Computed values

A (151)-oriented surface of LiNi3AlO5 in #12 was studied in r²SCAN+U, where its ionization potential equals 5.2 eV.

The (0001) surface of YInSe2 in R-3m was studied in r²SCAN+rVV10, where its ionization potential equals 4.5 eV.

Within r²SCAN, a (130)-oriented surface of BaGdCuTe3 in #63 is found to have an ionization potential of 4.3 eV.

Within r²SCAN+rVV10, a (010)-oriented surface of CdInSbTe in #31 is found to have an ionization potential of 4.9 eV.

Within r²SCAN, a (100)-oriented surface of wurtzite-derived Mg2SbN3 in #36 is found to have an ionization potential of 5.1 eV.

Within r²SCAN, a (100)-oriented surface of MgHgSn2P4 in #82 is found to have an ionization potential of 5.3 eV.

Within r²SCAN, a (110)-oriented surface of Cu2VO5 in #58 is found to have an ionization potential of 7.2 eV.

Within r²SCAN+rVV10, a (102)-oriented surface of Cd3ZnTe4 in #121 is found to have an ionization potential of 5.5 eV.

Within r²SCAN+rVV10, a (0001)-oriented surface of YInTe2 in #166 is found to have an ionization potential of 3.9 eV.

Within r²SCAN, a (100)-oriented surface of Na2SrSiS4 in #121 is found to have an ionization potential of 6.2 eV.

Within r²SCAN+rVV10, a (101)-oriented surface of t-hafnium oxide is found to have an ionization potential of 7.3 eV.

A (110)-oriented surface of chalcopyrite NaPN2 was studied in r²SCAN, where its ionization potential equals 5.4 eV.

A (100)-oriented surface of NaCl-type barium oxide was studied in r²SCAN, where its ionization potential equals 3.2 eV. Experiment gives BaO (Fm-3m) an ionisation energy of 5 eV (photoemission threshold).

Within r²SCAN+rVV10, a (102)-oriented surface of ZnBe3Te4 in #121 is found to have an ionization potential of 5.5 eV.

Within r²SCAN+rVV10, a (100)-oriented surface of cadmium germanium nitride in #33 is found to have an ionization potential of 5.4 eV.

A (0001)-oriented surface of Bi2Po3 in #166 was studied in r²SCAN+rVV10, where its ionization potential equals 5.2 eV.